First-principles data

HSE06 on r2SCAN geometries gives an O atom (bonded to 1 In and 2 Ga; to 1 In, 2 Ga and 1 Zn without the defect; 2.37 Å from the defect) at interstitial H (charge -1; as a hydroxyl; nearest metals Ga at 2.3 Å, Ga at 2.3 Å, Zn at 2.4 Å, Zn at 2.5 Å and In at 3.2 Å) in amorphous InGaZnO₄ generated with a cooling rate of 270 K/ps (remark: such values missed their lab check; a learned potential made the glass; metals trap two of the electrons, and in HSE06 such forms are almost never as stable as charge +1; includes a lasting rearrangement of the glass) a quadrupole coupling C_Q of ¹⁷O of 3.84 MHz.
LAK on r2SCAN geometries gives an O atom (bonded to 2 In and 2 Zn; 3.18 Å from the defect) at interstitial H (charge +1; as a hydroxyl; nearest metals Zn at 2.3 Å, In at 2.6 Å, In at 2.6 Å, Zn at 2.6 Å and In at 3.0 Å) in amorphous In-Ga-Zn-O (In:Ga:Zn = 4:2:3) (remark: such values missed their lab check; a learned potential made the glass; the structure isn't a minimum in HSE06; includes a lasting rearrangement of the glass) a quadrupole coupling C_Q of ¹⁷O of -2.47 MHz.
LAK on r2SCAN geometries gives an O atom (bonded to 1 In and 2 Ga; to 1 In, 2 Ga and 1 Zn without the defect; 1.99 Å from the defect) at an O vacancy (charge +2; the missing O was bonded to 2 In, 1 Ga and 1 Zn; nearest metals In at 2.0 Å, Zn at 2.2 Å, Ga at 2.3 Å, In at 2.7 Å and Zn at 3.3 Å) in amorphous In-Ga-Zn-O (In:Ga:Zn = 1:3:6) (remark: such values missed their lab check; a learned potential made the glass; includes a lasting rearrangement of the glass) a quadrupole coupling C_Q of ¹⁷O of 4.95 MHz.
HSE06 on r2SCAN geometries gives an O atom (bonded to 4 In at 2.16 to 2.26 Å) in amorphous In-Ga-Zn oxide (In:Ga:Zn = 4:1:1) (defect-free, quenched sample 2) (remark: such values missed their lab check; a learned potential made the glass) a quadrupole coupling C_Q of ¹⁷O of 1.97 MHz.
LAK on r2SCAN geometries gives an O atom (bonded to 2 In and 1 Ga; to 2 In and 2 Ga without the defect; 3.63 Å from the defect) at interstitial H (charge +1; as a hydroxyl; nearest metals Ga at 2.5 Å, Ga at 2.7 Å, In at 2.7 Å, In at 2.7 Å and Ga at 2.8 Å) in a-In-Ga-O (cation ratio In:Ga = 1:1) (remark: such values missed their lab check; a learned potential made the glass) a quadrupole coupling C_Q of ¹⁷O of -3.24 MHz.
LAK on r2SCAN geometries gives an O atom (bonded to 3 In and 1 Zn; 3.04 Å from the defect) at interstitial H (charge +1; as a hydroxyl; nearest metals In at 2.4 Å, In at 2.6 Å, Ga at 2.6 Å, Ga at 2.6 Å and Zn at 2.7 Å) in amorphous In-Ga-Zn oxide (In:Ga:Zn = 3:2:1) (remark: such values missed their lab check; a learned potential made the glass) a quadrupole coupling C_Q of ¹⁷O of 1.76 MHz.
HSE06 on r2SCAN geometries predicts that an O atom (bonded to 2 In and 1 Ga; 3.16 Å from the defect) at interstitial H (charge +1; as a hydroxyl; nearest metals In at 2.6 Å, In at 2.6 Å, In at 2.7 Å, In at 3.1 Å and In at 3.3 Å) in amorphous In-Ga-Zn-O (In:Ga:Zn = 3:1:2) (remark: such values missed their lab check; a learned potential made the glass) has a quadrupole coupling C_Q of ¹⁷O of 7.08 MHz.
HSE06 on r2SCAN geometries gives an O atom (bonded to 1 In, 1 Ga and 1 Zn at 1.81 to 2.13 Å) in amorphous In-Ga-Zn oxide (In:Ga:Zn = 2:1:1) (defect-free, quenched sample 6) (remark: such values missed their lab check; a learned potential made the glass) a quadrupole coupling C_Q of ¹⁷O of 4.23 MHz.
r²SCAN gives an O atom (bonded to 1 Ga and 3 Zn; 2.90 Å from the defect) at an O vacancy (charge +2; the missing O was bonded to 1 In, 1 Ga and 2 Zn; nearest metals Zn at 1.7 Å, In at 2.3 Å, Ga at 2.5 Å, Zn at 3.1 Å and Zn at 3.3 Å) in amorphous In-Ga-Zn-O (In:Ga:Zn = 1:1:2) (remark: such values missed their lab check; a learned potential made the glass; includes a lasting rearrangement of the glass) a quadrupole coupling C_Q of ¹⁷O of 2.71 MHz and a field-gradient asymmetry η of 0.72.
r²SCAN gives an O atom (bonded to 1 In, 2 Ga and 1 Zn; 3.96 Å from the defect) at an O vacancy holding one H (charge +1; as H on metal; the missing O was bonded to 1 In and 2 Ga; nearest metals Ga at 1.9 Å, In at 2.0 Å, Ga at 2.9 Å, In at 3.1 Å and Zn at 3.3 Å) in amorphous In-Ga-Zn-O (In:Ga:Zn = 1:2:1) (remark: such values missed their lab check; a learned potential made the glass; includes a lasting rearrangement of the glass) a quadrupole coupling C_Q of ¹⁷O of 4.38 MHz and a field-gradient asymmetry η of 0.52.
r2SCAN with semicore states predicts that an O atom (bonded to 1 In, 1 Ga and 2 Zn at 1.90 to 2.26 Å) in amorphous In-Ga-Zn-O (In:Ga:Zn = 1:1:4) (undefected host, quenched structure no. 2) (remark: such values missed their lab check; a learned potential made the glass) has a quadrupole coupling C_Q of ¹⁷O of -3.37 MHz.
r²SCAN gives an O atom (bonded to 2 In and 2 Zn; 2.94 Å from the defect) at an O vacancy (charge +2; the missing O was bonded to 3 In and 1 Zn; nearest metals Zn at 1.7 Å, In at 2.6 Å, In at 2.7 Å, In at 2.8 Å and Zn at 3.2 Å) in a-In-Zn-O (cation ratio In:Zn = 1:3) (remark: such values missed their lab check; a learned potential made the glass; includes a lasting rearrangement of the glass) a quadrupole coupling C_Q of ¹⁷O of -2.45 MHz and a field-gradient asymmetry η of 0.63.
LAK on r2SCAN geometries gives an O atom (bonded to 1 Ga and 3 Zn; 2.81 Å from the defect) at an O vacancy holding one H (charge -1; as H on metal; the missing O was bonded to 2 Ga and 2 Zn; nearest metals Ga at 1.3 Å, Zn at 1.8 Å, Zn at 2.1 Å, Zn at 3.2 Å and Zn at 3.4 Å) in a-Ga-Zn-O (cation ratio Ga:Zn = 1:1) (remark: such values missed their lab check; a learned potential made the glass; metals trap two of the electrons, and in HSE06 such forms are almost never as stable as charge +1) a quadrupole coupling C_Q of ¹⁷O of 2.41 MHz.
HSE06 on r2SCAN geometries gives an O atom (bonded to 2 In and 1 Ga; 3.04 Å from the defect) at interstitial H (charge +1; as a hydroxyl; nearest metals Ga at 2.5 Å, Zn at 2.6 Å, In at 2.8 Å, In at 2.8 Å and In at 3.0 Å) in amorphous In-Ga-Zn-O (In:Ga:Zn = 2:2:1) (remark: such values missed their lab check; a learned potential made the glass) a quadrupole coupling C_Q of ¹⁷O of 5.82 MHz.
r²SCAN gives an O atom (bonded to 1 In, 1 Ga and 1 Zn; to 2 In, 1 Ga and 1 Zn without the defect; 2.85 Å from the defect) at an O vacancy (charge +2; the missing O was bonded to 3 In; nearest metals In at 2.1 Å, In at 2.4 Å, In at 2.5 Å, Ga at 3.1 Å and Zn at 3.5 Å) in amorphous In-Ga-Zn-O (In:Ga:Zn = 5:1:3) (remark: such values missed their lab check; a learned potential made the glass) a quadrupole coupling C_Q of ¹⁷O of 4.80 MHz and a field-gradient asymmetry η of 0.56.
HSE06 on r2SCAN geometries predicts that an O atom (bonded to 3 Ga; 2.43 Å from the defect) at an O vacancy holding two H (charge 0; as two H on metals; the missing O was bonded to 4 Ga; nearest metals Ga at 1.8 Å, Ga at 2.1 Å, Ga at 2.2 Å, Ga at 2.3 Å and Ga at 3.2 Å) in amorphous form of Ga₂O₃ (remark: such values missed their lab check; a learned potential made the glass) has a quadrupole coupling C_Q of ¹⁷O of 7.63 MHz.
r²SCAN predicts that an O atom (bonded to 4 In; 2.99 Å from the defect) at interstitial H (charge -1; as H on metal; nearest metals In at 1.9 Å, In at 2.0 Å, In at 2.8 Å, In at 2.8 Å and In at 3.3 Å) in amorphous form of In₂O₃ (remark: such values missed their lab check; a learned potential made the glass; usually not the lowest form at this charge) has a quadrupole coupling C_Q of ¹⁷O of 1.25 MHz and a field-gradient asymmetry η of 0.76.
r²SCAN predicts that an O atom (bonded to 2 In and 1 Ga; 2.89 Å from the defect) at interstitial H (charge -1; as a hydroxyl; nearest metals Zn at 2.3 Å, Ga at 2.4 Å, Ga at 2.4 Å, In at 2.8 Å and In at 3.2 Å) in amorphous In-Ga-Zn-O (In:Ga:Zn = 1:3:2) (remark: such values missed their lab check; a learned potential made the glass; metals trap two of the electrons, and in HSE06 such forms are almost never as stable as charge +1; includes a lasting rearrangement of the glass) has a quadrupole coupling C_Q of ¹⁷O of 5.70 MHz and a field-gradient asymmetry η of 0.40.